First-principles data

Task: estimate the GGA-PBE result for rutile germanium oxide in P4_2/mnm (ε_biax = +0.5% in the (001) plane).
Answer: hole mass (harmonic mean over directions) 1.314 m_e

Task: estimate the PBE+D3 result for an ultrathin sheet of Ga2In4Se5S (+1.5% in-plane biaxial strain) (remark: doubtful).
Answer: hole mass (harmonic mean over directions) 4.060 m_e

Task: estimate the GGA-PBEsol result for an ultrathin sheet of ReVS4.
Answer: hole mass (harmonic mean over directions) 2.018 m_e

Q: What does GGA-PBEsol give for HgCd2MgS4 in P3m1?
A: The hole mass (harmonic mean over directions) is 0.283 m_e.

Task: estimate the optB88-vdW result for SnGe3O8 in P2 ([001] axis strained by +2%, remaining dimensions unchanged) (remark: doubtful).
Answer: hole mass (harmonic mean over directions) 0.543 m_e

Q: What does GGA-PBE give for Al3GaB2As6 in Cm?
A: The hole mass (harmonic mean over directions) is 0.205 m_e.

Task: estimate the SCAN result for MoCaPb2O6 in Fm-3m (remark: doubtful).
Answer: hole mass (harmonic mean over directions) 1.883 m_e

Q: What does GGA-PBEsol give for AlGaHfMoO8 in Cm (+2.4% biaxial strain in the (010) plane, other dimensions held) (remark: doubtful)?
A: The hole mass (harmonic mean over directions) is 8.243 m_e.

Q: What does LDA give for dimanganese silicate (Mn2SiO4) in I-42m (remark: not the ground state)?
A: The hole mass (harmonic mean over directions) is 1.982 m_e and the largest spin moment on one atom is 4.383 μB.
Experiment gives Mn2SiO4 (orthorhombic, Pnma) an ordered moment of 5 μB (for Mn, 4.2 K).

Q: What does GGA-PBEsol give for Sr2PbTiO6 in P4/mmm (remark: doubtful)?
A: The hole mass (harmonic mean over directions) is 0.528 m_e.

Task: estimate the LDA result for HfZrS3Se in P3m1 (+1% uniaxial strain along [0001]) (remark: doubtful: the gap is so narrow that the bands may be inverted).
Answer: hole mass (harmonic mean over directions) 0.275 m_e

Task: estimate the r²SCAN result for an ultrathin sheet of mercury dibromide (HgBr2) (remark: doubtful).
Answer: hole mass (harmonic mean over directions) 1.136 m_e

Task: estimate the optB88-vdW result for Mo3WS8 in Pmm2 (biaxially strained by +2.4% in the (010) plane, cell otherwise fixed).
Answer: hole mass (harmonic mean over directions) 0.626 m_e

Task: estimate the GGA-PBE result for Zn5Mg3O8 in P3m1 (sheared by +1.5% between the [11-20] and [0001] axes).
Answer: hole mass (harmonic mean over directions) 0.908 m_e

Task: estimate the revTPSS result for Mg3SiGe2N6 in C2/m (remark: doubtful).
Answer: hole mass (harmonic mean over directions) 0.691 m_e

Task: estimate the r2SCAN+rVV10 result for NiPSe3 in R3 (+1.5% biaxial strain in the (0001) plane).
Answer: hole mass (harmonic mean over directions) 1.250 m_e, largest spin moment on one atom 1.305 μB, energy relative to the unstrained cell 4.538 meV/atom and mean in-plane stress, positive in tension 2.282 GPa

Task: estimate the LDA result for Br2Cl3F3 in Cm (ε_biax = +2.25% in the (001) plane) (remark: doubtful: it relaxed to a cell whose proportions differ from the given one's by over 8%).
Answer: hole mass (harmonic mean over directions) 1.970 m_e, energy relative to the unstrained cell 1.027 meV/atom and mean in-plane stress, positive in tension 0.321 GPa

Task: estimate the GGA-PBE result for AlSc5N6 in C2/m (-0.5% axial strain in the [100] direction) (remark: doubtful: the gap is so narrow that the bands may be inverted).
Answer: hole mass (harmonic mean over directions) 0.403 m_e

Task: estimate the PBE+U result for LiCa2LaTi4O12 in I4/mmm (at 16 GPa) (remark: doubtful).
Answer: hole mass (harmonic mean over directions) 1.786 m_e

Q: What does rSCAN give for arsenopyrite iron arsenide sulfide (sheared by +4.5% between the [100] and [010] axes) (remark: doubtful)?
A: The hole mass (harmonic mean over directions) is 1.748 m_e.

Q: What does GGA-PBE give for SnGeTi2O8 in Pmmm (-0.8% axial strain in the [001] direction)?
A: The hole mass (harmonic mean over directions) is 1.635 m_e.

Q: What does GGA-PBEsol give for TiZr2HfS8 in P-42m (remark: doubtful)?
A: The hole mass (harmonic mean over directions) is 0.499 m_e.

Task: estimate the GGA-PBEsol result for MoBiLiO6 in Imma.
Answer: hole mass (harmonic mean over directions) 3.672 m_e

Task: estimate the r²SCAN result for lead difluoride (PbF2) in P2_12_12_1 (at the lattice parameters of SnF2) (remark: doubtful).
Answer: hole mass (harmonic mean over directions) 2.528 m_e